Formula  Space group  Functional  Formation energy [eV per atom]
Al8Fe4Tb  I4/mmm, tetragonal  r2SCAN  -0.38
La4RuBi2  I4/mmm  r2SCAN+rVV10  -0.80
ZrAuKSe3  P2_1/m, monoclinic  r2SCAN+rVV10  -1.21
PtRuMg4La2  Amm2, orthorhombic  r2SCAN  -0.46
ThBaTl2I8  P2/m, monoclinic  r2SCAN+rVV10  -1.27
Sc2MgI6  C2/m, monoclinic  r2SCAN+rVV10  -1.28
GaTi2Zr  P4/mmm, tetragonal  r2SCAN  -0.33
CuMnSb2  P-3m1, trigonal  r2SCAN  -0.07
ZnCd2TeO6  R3, rhombohedral  r2SCAN  -1.33
Zn4Mg3Ca  Pmma, orthorhombic  r2SCAN  -0.11
PuSrRb2Br8  P2/m, monoclinic  r2SCAN+rVV10  -1.88
NbTlCsCl6  C2/c, monoclinic  r2SCAN+rVV10  -1.68
Fe3Nb2Ge  R-3m, rhombohedral  r2SCAN  -0.23
Eu(OH)Br  C2/m  r2SCAN  -2.14
Nd2CuO4  Cmce  r2SCAN+U  -2.85
La3RuBi  P63/mmc  r2SCAN+rVV10  -0.68
Ni2LaCaSi4  Amm2, orthorhombic  r2SCAN  -0.71
Ba7Ge3N2  Cmmm, orthorhombic  r2SCAN  -0.56
Mg13Rh  C2/m  r2SCAN  -0.11
C4H16I4N2O2Pb  P21/c  r2SCAN+rVV10  -0.46
GaMg2Ba  Cmcm, orthorhombic  r2SCAN  -0.27
Pt2PdNi  R-3m, rhombohedral  r2SCAN  -0.12
PuRhSrO6  P-31c, trigonal  r2SCAN+U  -2.23
AlPt3RbO8  Cm, monoclinic  r2SCAN  -1.33
Y2CaSe3  P-3m1, trigonal  r2SCAN  -2.12
Nd2Mn3Sb4S12  P-1  r2SCAN  -1.03
NbAs  P6_3/mmc, hexagonal  r2SCAN  -0.72
CoHf4Ge  I422, tetragonal  r2SCAN  -0.41
CaSrRb2Br6  P2_1/c, monoclinic  r2SCAN+rVV10  -2.23
GaIr2Sc4  R-3m, rhombohedral  r2SCAN  -0.87
AlAgCl5  C2/c, monoclinic  r2SCAN+rVV10  -1.27
Ag2Mg4Ba  P4_2/mnm, tetragonal  r2SCAN  -0.19